Calculated properties

trigonal CsRbTeSe (space group P3m1, No. 156), neutral Te_i, 36-atom cell, from the pure elements
functional: PET-MAD-S 1.6 (machine-learned potential)
remark: doubtful
E_f: 0.65 eV

orthorhombic intermetallic Ba3CaMg (space group Cmcm, No. 63), neutral Ba_Ca, 30-atom cell, from the pure elements
functional: DFT-PBEsol
E_f: 0.06 eV

monoclinic In3AlNP3 (space group Cm, No. 8), neutral Al_In (site 2 of 6), 48-atom cell, from the pure elements
functional: optPBE-vdW
remark: doubtful: it includes the strain energy of another functional's geometry
E_f: -1.45 eV

monoclinic Mg2SnSiN4 (space group P21, No. 4), neutral V_N (site 1 of 4), 32-atom cell, from the pure elements
functional: DFT-PBEsol
E_f: 2.17 eV

LaH2Cl, neutral V_H (6-fold site) in a sheet, 72-atom cell, from the pure elements
functional: DFT-r2SCAN
E_f: 1.12 eV

triclinic intermetallic Mg10LaPd2 (space group P-1, No. 2), neutral V_Mg (10-fold site), 26-atom cell, from the pure elements
functional: r2SCAN+SOC
remark: doubtful: it includes the strain energy of another functional's geometry
E_f: 0.98 eV

tetragonal intermetallic Y2Pd2Al (space group P4/mbm, No. 127), neutral V_Pd, 30-atom cell, from the pure elements
functional: r2SCAN+SOC
remark: doubtful: it includes the strain energy of another functional's geometry
E_f: 1.60 eV

tetragonal intermetallic SrPd2GaSn (space group P4/nmm, No. 129), neutral V_Sn, 30-atom cell, from the pure elements
functional: MS0
remark: doubtful: it includes the strain energy of another functional's geometry
E_f: 2.69 eV

Pt9CuZn2 (space group P4/mmm), neutral Pt vacancy (site 1 of 4), 48-atom cell, from the pure elements
functional: DFT-r2SCAN
remark: doubtful
E_f: 1.56 eV

BaCaSb (space group P4/nmm), neutral Sb vacancy, 24-atom cell, from the pure elements
functional: r2SCAN+SOC
remark: doubtful: it includes the strain energy of another functional's geometry
E_f: 3.92 eV

tetragonal intermetallic HfPd2Ag (space group P4/mmm, No. 123), neutral H_i, 32-atom cell, from the pure elements
functional: PET-OMat-S (machine-learned potential)
E_f: 0.29 eV

ZrNbRu2 (space group P4/mmm), neutral Nb-on-Zr antisite, 32-atom cell, from the pure elements
functional: DFT-r2SCAN
E_f: 0.99 eV

hexagonal intermetallic Ta2RuAl3 (space group P63/mmc, No. 194), neutral Ta_Ru, 36-atom cell, from the pure elements
functional: DFT-PBEsol
E_f: 2.12 eV

tetragonal YOs2Si2 (yttrium osmium silicide) (space group I4/mmm, No. 139), neutral Os_Si, 25-atom cell, from the pure elements
functional: DFT-PBEsol
E_f: 2.76 eV

hexagonal intermetallic Mo3Ru2Ni (space group P-6m2, No. 187), neutral V_Mo (next to 6 Mo, 3 Ni and 3 Ru), 54-atom cell, from the pure elements
functional: DFT-r2SCAN
remark: doubtful
E_f: 2.12 eV

monoclinic K2YBiS4 (potassium yttrium bismuth sulfide) (space group P2/m, No. 10), neutral V_K (site 2 of 2), 32-atom cell, from the pure elements
functional: DFT-r2SCAN
E_f: 3.61 eV

trigonal intermetallic Ni2AuSn2 (space group P3m1, No. 156), neutral Ni_Au, 30-atom cell, from the pure elements
functional: DFT-r2SCAN
E_f: 0.12 eV

tetragonal La4BiTe7 (lanthanum bismuth telluride) (space group P-4m2, No. 115), neutral Bi_Te (site 4 of 5), 24-atom cell, from the pure elements
functional: PET-OMAD-S (machine-learned potential)
E_f: 1.28 eV

orthorhombic Mg2VO3 (magnesium vanadium oxide) (space group Immm, No. 71), neutral v_V, 48-atom cell, from the pure elements
functional: MS1
remark: doubtful: it includes the strain energy of another functional's geometry
E_f: 0.80 eV

orthorhombic CuZnCr4S8 (copper zinc chromium sulfide) (space group F222, No. 22), neutral Cu_S (next to 3 Cr and 1 Cu), 28-atom cell, from the pure elements
functional: DFT-HSE06
remark: doubtful: it includes the strain energy of another functional's geometry
E_f: 2.35 eV

tetragonal intermetallic NdGa6 (space group P4/nbm, No. 125), neutral V_Ga (5-fold site), 28-atom cell, Ga-rich
functional: DFT-PBEsol
E_f: 1.31 eV

orthorhombic Cs2AgAs (cesium silver arsenide) (space group Cmcm, No. 63), neutral V_Ag, 32-atom cell, from the pure elements
functional: PET-OMat-S (machine-learned potential)
E_f: 0.97 eV

monoclinic InGa3As3Sb (space group Pm, No. 6), neutral V_As (next to 3 Ga and 1 In), 32-atom cell, from the pure elements
functional: DFT-r2SCAN
E_f: 3.03 eV

rhombohedral Ti3MoC4 (titanium molybdenum carbide) (space group R-3m, No. 166), neutral V_C (next to 6 Ti), 32-atom cell, from the pure elements
functional: MACE-MPA-0 (machine-learned potential)
E_f: 0.48 eV

cubic ZnPo (space group F-43m, No. 216), neutral V_Po, 32-atom cell, Zn-rich
functional: DFT-PBEsol
remark: doubtful
E_f: 2.29 eV

rhombohedral intermetallic La8Ir3PdAu4 (space group R-3m, No. 166), neutral Pd_Au (site 1 of 2), 32-atom cell, from the pure elements
functional: PET-MAD-S 1.6 (machine-learned potential)
E_f: 0.16 eV

cubic intermetallic MgNbRuAl (space group F-43m, No. 216), neutral Mg_Ru, 32-atom cell, from the pure elements
functional: DFT-HSE06
remark: doubtful: it includes the strain energy of another functional's geometry
E_f: 5.35 eV

trigonal CdZn5S2Se4 (space group P3m1, No. 156), neutral Cd_Zn (site 4 of 5), 36-atom cell, from the pure elements
functional: DFT-PBEsol
E_f: 0.35 eV

LaRuRhAs2 (space group I-4m2), neutral La vacancy, 25-atom cell, from the pure elements
functional: r2SCAN+D3(BJ)
E_f: 3.70 eV

Pb2FeTaO6 (space group Amm2), neutral O vacancy (next to 1 Fe and 1 Ta), 30-atom cell, from the pure elements
functional: DFT-HSE06
remark: not the ground state; doubtful: it includes the strain energy of another functional's geometry
E_f: 4.48 eV

Pt2Cu (space group P3m1), neutral Pt-on-Cu antisite (next to 3 Cu and 9 Pt), 36-atom cell, Pt-rich
functional: DFT-r2SCAN
E_f: -0.12 eV

NbCo4Ni (space group F-43m), neutral Nb vacancy, 24-atom cell, from the pure elements
functional: DFT (LDA)
remark: doubtful: it includes the strain energy of another functional's geometry
E_f: 5.57 eV